DFT results

Formula & Symmetry & Method & Remark & Result \\
\hline
rhombohedral BaRa$_2$In$_3$Si$_3$H$_3$ & R3 & PBEsol & - & elastic constant C13 23.82 GPa; elastic constant C33 52.03 GPa; elastic constant C44 36.56 GPa; Poisson's ratio (Hill average) 0.205; longitudinal speed of sound in a polycrystal 3.826 km/s; transverse speed of sound in a polycrystal 2.329 km/s \\
trigonal InAlB$_2$N$_4$ & P3m1 & PBEsol & - & elastic constant C13 111.6 GPa; elastic constant C33 627.0 GPa; elastic constant C44 70.66 GPa; median energy of the optical transitions 7.323 eV; Poisson's ratio (Hill average) 0.333; Vickers hardness (empirical estimate) 12.46 GPa \\
VCuSn2 & P4/mmm & r²SCAN & not the ground state; doubtful & elastic constant C13 91.86 GPa; elastic constant C33 173.8 GPa; elastic constant C44 21.00 GPa; Poisson's ratio (Hill average) 0.406; longitudinal speed of sound in a polycrystal 4.022 km/s; transverse speed of sound in a polycrystal 1.601 km/s \\
hexagonal Ni-Au compound Ni$_7$Au$_2$ & P$\bar{6}$2m & PBEsol & - & elastic constant C13 127.2 GPa; elastic constant C33 327.6 GPa; elastic constant C44 19.81 GPa; largest spin moment on one atom 0.798 μB; Poisson's ratio (Hill average) 0.436; longitudinal speed of sound in a polycrystal 4.354 km/s \\
tetragonal Zn$_3$Se$_2$Te & I$\bar{4}$m2 & PBEsol & - & elastic constant C13 48.06 GPa; elastic constant C33 80.85 GPa; elastic constant C44 35.16 GPa; median energy of the optical transitions 4.864 eV; Poisson's ratio (Hill average) 0.306; longitudinal speed of sound in a polycrystal 4.147 km/s \\
tetragonal Mn$_2$Ru$_4$SiGe & P4/mmm & r²SCAN & - & elastic constant C13 173.6 GPa; elastic constant C33 392.9 GPa; elastic constant C44 153.4 GPa; largest spin moment on one atom 3.451 μB; Poisson's ratio (Hill average) 0.270; longitudinal speed of sound in a polycrystal 6.600 km/s \\
hexagonal NiSe & P63/mmc & PBEsol & - & elastic constant C13 100.5 GPa; elastic constant C33 201.5 GPa; elastic constant C44 24.34 GPa; Poisson's ratio (Hill average) 0.394; longitudinal speed of sound in a polycrystal 4.816 km/s; transverse speed of sound in a polycrystal 2.011 km/s \\
rhombohedral Li$_3$CuCl$_4$ (lithium copper chloride) & R3m & WC & - & elastic constant C13 24.71 GPa; elastic constant C33 46.34 GPa; elastic constant C44 5.31 GPa; Poisson's ratio (Hill average) 0.404; longitudinal speed of sound in a polycrystal 4.257 km/s; transverse speed of sound in a polycrystal 1.709 km/s \\
tetragonal In$_2$GaPAs$_2$ & I$\bar{4}$m2 & r²SCAN & - & elastic constant C13 49.27 GPa; elastic constant C33 99.53 GPa; elastic constant C44 46.25 GPa; Poisson's ratio (Hill average) 0.268; Vickers hardness (empirical estimate) 5.411 GPa; longitudinal speed of sound in a polycrystal 4.667 km/s \\
tetragonal MnAgIn$_2$Te$_4$ (manganese silver indium telluride) & I$\bar{4}$2m & PBEsol & - & elastic constant C13 34.12 GPa; elastic constant C33 44.51 GPa; elastic constant C44 16.32 GPa; largest spin moment on one atom 3.923 μB; Poisson's ratio (Hill average) 0.379; longitudinal speed of sound in a polycrystal 3.015 km/s \\
AlB2-type TaB$_2$ & - & r²SCAN & - & elastic constant C13 208.6 GPa; elastic constant C33 465.9 GPa; elastic constant C44 215.7 GPa; Poisson's ratio (Hill average) 0.235; longitudinal speed of sound in a polycrystal 6.919 km/s; transverse speed of sound in a polycrystal 4.072 km/s \\
tetragonal Ta-Rh-Ni compound TaRhNi$_2$ & P4/mmm & PBEsol & - & elastic constant C13 187.1 GPa; elastic constant C33 374.2 GPa; elastic constant C44 157.8 GPa; Poisson's ratio (Hill average) 0.287; longitudinal speed of sound in a polycrystal 5.740 km/s; transverse speed of sound in a polycrystal 3.136 km/s \\